Simulation summary

Compound	System	Functional	Remark	Energy of the proposed path's top relative to the gas-phase reactant [eV]
reaction Al(acac)Cl2* → Al(acac)Cl* + Cl* on Al/Cu-terminated θ-CuAl2(101)	acac: acetylacetonate	RPBE//rev-vdW-DF2	no saddle, as the path falls straight to the products	0.71
MoOCl4(ads) → MoOCl3(ads) + Cl(ads) on Si-terminated Mo3Si(110), CH3-precovered at 5.9 nm⁻²	in-plane cell area 1.35 nm²	rev-vdW-DF2	this method missed its lab check on clean surfaces' barriers; the layer rearranges into a higher form than its reference, and a lower one may exist; no saddle, and the path may rise further	-2.24
Si2H6(ads) → SiH3SiH2(ads) + H(ads) on Si-terminated NbSi2(10-12), CH3O-precovered at 7.8 nm⁻²	in-plane cell area 1.53 nm²	rev-vdW-DF2	this method missed its lab check on clean surfaces' barriers; the surface itself rearranges; the barrier may be far too high, as the top wasn't joined to the reactant; no saddle, as the path falls straight to the products	0.85
the reaction Al(CH3)2Cl* → Al(CH3)2* + Cl* on Al/Ir-terminated IrAl(110) precovered with 7.8 Cl per nm²	1.02 nm² cell	r²SCAN+rVV10//rev-vdW-DF2	the same calculation in rev-vdW-DF2 missed its lab check on clean surfaces' barriers; the layer rearranges into a higher form than its reference, and a lower one may exist; no saddle was found on the path	1.63
BH3* → BH2* + H* step on an Ir(111) slab with 2.5 Me-amd per nm² already adsorbed	1.61 nm² cell, Me-amd: N,N'-dimethylacetamidinate	optB88-vdW//rev-vdW-DF2	the same calculation in rev-vdW-DF2 missed its lab check on clean surfaces' barriers; any barrier to entering the layer is left out; no saddle was found on the path; further bonds break past the saddle; the top lies below the separated reactants or products	-2.37
reaction Sc(MeCp)3* → Sc(MeCp)2* + (MeCp)* on Al/Sc-terminated Al3Sc(111) precovered with 10.3 Sc per nm²	in-plane cell area 2.03 nm²	optB88-vdW//rev-vdW-DF2	the same calculation in rev-vdW-DF2 missed its lab check on clean surfaces' barriers; a lower path, on which other bonds change too, may exist; no saddle, as the path falls straight to the products; a reactant or product has no intact minimum	-4.13